Formula; Space group; Theory; Result
TeSO₄; C2/c; r2SCAN+rVV10; "electron effective mass at 2° from the normal to the bc plane 0.93 m_0; b-axis electron effective mass 3.2 m_0; electron effective mass at 2° from the c axis 26 m_0"
orthorhombic Ta₂CuO₆; Pmmm; r²SCAN; "electron m* (∥ a) 0.81 m_0; electron effective mass along [001] 1.3 m_0; b-axis electron effective mass 2.4 m_0"
Cd₄CsAs₃; P4/mmm; r2SCAN+rVV10; "ab-plane effective electron mass 0.15 m_0; electron effective mass along [001] 0.21 m_0"
Ga₂BiS₄; P4/nnc; r²SCAN; "ab-plane effective electron mass 3.6 m_0; electron effective mass along [001] 2.3 m_0"
VTlRb₂I₆; R-3; r2SCAN+U+rVV10; ab-plane effective electron mass 28 m_0
SrAg2SiF8; P2/m; r²SCAN; "electron effective mass in a direction tilted 3 degrees from the perpendicular to the ab plane 0.57 m_0; b-axis electron effective mass 0.59 m_0; me* at 3° from a 0.70 m_0"
BaTeO₃; P2₁/m; r²SCAN; "me* at 2° from a 1.4 m_0; b-axis electron effective mass 1.8 m_0; electron effective mass in a direction tilted 2 degrees from the perpendicular to the ab plane 11 m_0"
RuP₄; C2/c; r²SCAN; "electron effective mass along [001] 0.49 m_0; b-axis electron effective mass 1.9 m_0; conduction-band effective mass along the bc-plane normal 3.4 m_0"
Ga₆Sr₅O₁₄; P2₁/c; r²SCAN; "b-axis electron effective mass 0.37 m_0; electron effective mass at 2° from the normal to the bc plane 0.37 m_0; electron effective mass at 2° from the c axis 0.40 m_0"
RbReO4; I41/a; r²SCAN; "ab-plane effective electron mass 2.6 m_0; electron effective mass along [001] 6.6 m_0"
SrTlRbCl₆; P-31c; r2SCAN+rVV10; "ab-plane effective electron mass 1.8 m_0; electron effective mass along [001] 2.5 m_0"
Bi₃YSe₆; P2₁/m; r2SCAN+rVV10; "me* at 8° from a 0.35 m_0; b-axis electron effective mass 0.68 m_0; electron effective mass in a direction tilted 8 degrees from the perpendicular to the ab plane 1.6 m_0"
GaInBa₂O₅; Imma; r²SCAN; "b-axis electron effective mass 0.28 m_0; electron effective mass along [001] 0.30 m_0; electron m* (∥ a) 0.30 m_0"
Zn₄LiAs₃; R-3m; r²SCAN; "ab-plane effective electron mass 0.22 m_0; electron effective mass along [001] 0.25 m_0"
MoLa₃O₇; P2₁2₁2₁; r2SCAN+U; "b-axis electron effective mass 2.5 m_0; electron m* (∥ a) 38 m_0"
CaMg(HAsO₄)₂·2H₂O; P-1; r2SCAN+rVV10; "electron effective mass me* at 9° to [1−10] 0.48 m_0; electron effective mass me* at 4° to [11−1] 0.50 m_0; electron effective mass me* at 15° to [101] 0.53 m_0"
Hg₂NaO₂Cl; P6₂22; r²SCAN; "ab-plane effective electron mass 0.48 m_0; electron effective mass along [001] 1.2 m_0"
HgAg₂Cl₄; I-4; r2SCAN+rVV10; "ab-plane effective electron mass 0.30 m_0; electron effective mass along [001] 0.41 m_0"
VCs₂Cl₃F; Immm; r2SCAN+U+rVV10; b-axis electron effective mass 0.52 m_0
In₂TlCs₃Br₆; C2/m; r2SCAN+rVV10; "electron m* (∥ a) 0.43 m_0; b-axis electron effective mass 0.43 m_0; effective electron mass along c* 0.72 m_0"
glaserite-type Cr₂NaK₃O₈; -; r²SCAN; "ab-plane effective electron mass 7.1 m_0; electron effective mass along [001] 12 m_0"
SmRbGeSe₄; P2₁2₁2₁; r2SCAN+rVV10; "b-axis electron effective mass 0.44 m_0; electron m* (∥ a) 2.0 m_0; electron effective mass along [001] 12 m_0"
CrLiNa₂F₆; P2₁/c; r2SCAN+U; "b-axis electron effective mass 9.4 m_0; electron effective mass at 9° from the c axis 16 m_0; electron effective mass at 9° from the normal to the bc plane 20 m_0"
FrAs₄O₆Br; P6/mmm; r2SCAN+rVV10; "ab-plane effective electron mass 0.32 m_0; electron effective mass along [001] 0.97 m_0"